Simulation summary

* gaseous MgCl(OtBu), name: (tert-butoxo)chloromagnesium: binary-encounter-Bethe (BEB) theory on Hartree-Fock orbitals with an ωB97M-V threshold (remark: not checked against measurements) peak electron-impact TICS 18.0 Å², E(σ_max) for electron-impact ionization 74 eV
* gaseous MnMe, name: methylmanganese: binary-encounter-Bethe (BEB) theory on Hartree-Fock orbitals with an ωB97M-V threshold (remark: not checked against measurements; Hartree-Fock's electronic state may differ from DFT's; a ground state's spin is unsure) peak electron-impact TICS 7.32 Å², E(σ_max) for electron-impact ionization 64 eV
* gaseous WO2(NMe2), name: (dimethylamido)dioxotungsten: binary-encounter-Bethe (BEB) theory on Hartree-Fock orbitals with an ωB97M-V threshold (remark: not checked against measurements; Hartree-Fock's electronic state may differ from DFT's) peak electron-impact TICS 13.5 Å², E(σ_max) for electron-impact ionization 86 eV
* gaseous FeH2(CO)2, name: dicarbonyldihydridoiron: binary-encounter-Bethe (BEB) theory on Hartree-Fock orbitals with an ωB97M-V threshold (remark: not checked against measurements; Hartree-Fock's electronic state may differ from DFT's) peak electron-impact TICS 9.02 Å², E(σ_max) for electron-impact ionization 92 eV
* gaseous In(NCO)3, name: tris(isocyanato)indium: binary-encounter-Bethe (BEB) theory on Hartree-Fock orbitals with an ωB97M-V threshold (remark: not checked against measurements) peak electron-impact TICS 14.9 Å², E(σ_max) for electron-impact ionization 97 eV
* gaseous NiCl2, name: nickel dichloride: binary-encounter-Bethe (BEB) theory on Hartree-Fock orbitals with an ωB97M-V threshold (remark: not checked against measurements; Hartree-Fock's electronic state may differ from DFT's) peak electron-impact TICS 8.80 Å², E(σ_max) for electron-impact ionization 75 eV
* gaseous PCl2(OEt), name: dichloro(ethoxy)phosphine: binary-encounter-Bethe (BEB) theory on Hartree-Fock orbitals with an ωB97M-V threshold (remark: not checked against measurements) peak electron-impact TICS 15.3 Å², E(σ_max) for electron-impact ionization 76 eV
* gaseous B(CH2tBu)Cl2, name: dichloro(neopentyl)borane: binary-encounter-Bethe (BEB) theory on Hartree-Fock orbitals with an ωB97M-V threshold (remark: not checked against measurements) peak electron-impact TICS 20.4 Å², E(σ_max) for electron-impact ionization 74 eV
* gaseous Se(SiMe3)F, name: fluoro(trimethylsilyl)selenium: binary-encounter-Bethe (BEB) theory on Hartree-Fock orbitals with an ωB97M-V threshold (remark: not checked against measurements) peak electron-impact TICS 16.2 Å², E(σ_max) for electron-impact ionization 73 eV
* gaseous HNsBu2, name: di-sec-butylamine: binary-encounter-Bethe (BEB) theory on Hartree-Fock orbitals with an ωB97M-V threshold peak electron-impact TICS 23.5 Å²
* gaseous Sn(NMe2), name: (dimethylamido)tin: binary-encounter-Bethe (BEB) theory on Hartree-Fock orbitals with an ωB97M-V threshold (remark: not checked against measurements) peak electron-impact TICS 12.5 Å², E(σ_max) for electron-impact ionization 62 eV
* gaseous SiF3, name: silicon trifluoride: binary-encounter-Bethe (BEB) theory on Hartree-Fock orbitals with an ωB97M-V threshold (remark: may be wrong, to judge by measurements) peak electron-impact TICS 5.03 Å²
* gaseous Al(OiPr)2, name: diisopropoxoaluminium: binary-encounter-Bethe (BEB) theory on Hartree-Fock orbitals with an ωB97M-V threshold (remark: not checked against measurements) peak electron-impact TICS 21.2 Å², E(σ_max) for electron-impact ionization 78 eV
* gaseous NbOBr3, name: tribromooxoniobium: binary-encounter-Bethe (BEB) theory on Hartree-Fock orbitals with an ωB97M-V threshold (remark: not checked against measurements; Hartree-Fock's electronic state may differ from DFT's) peak electron-impact TICS 15.5 Å², E(σ_max) for electron-impact ionization 70 eV
* gaseous Ta(OEt)4, name: tetraethoxotantalum: binary-encounter-Bethe (BEB) theory on Hartree-Fock orbitals with an ωB97M-V threshold (remark: not checked against measurements; Hartree-Fock's electronic state may differ from DFT's) peak electron-impact TICS 31.2 Å², E(σ_max) for electron-impact ionization 82 eV
* gaseous AlH(NMe3), name: hydrido(trimethylamine)aluminium: binary-encounter-Bethe (BEB) theory on Hartree-Fock orbitals with an ωB97M-V threshold (remark: not checked against measurements) peak electron-impact TICS 14.8 Å², E(σ_max) for electron-impact ionization 64 eV